Simulation summary

Calculations on wurtzite Al0.67Sc0.33N with Be on 6.25% of the cation sites and compensating vacancies on 2.08% of the N sites (stress-free, one quasi-random Al29Sc16Be3N47 cell) with DFT (LDA) (remark: the same calculation in r2SCAN+rVV10 missed its lab check) yield an electromechanical coupling coefficient k_t² of 26.9 %. Calculations on magnesium- and titanium-codoped wurtzite GaN, with 25% and 25% of cation sites occupied, respectively (0 GPa, Ga24Mg12Ti12N48 quasirandom supercell, single configuration) with DFT (LDA) (remark: not checked against measurements) yield an electromechanical coupling coefficient k_t² of 6.8 %.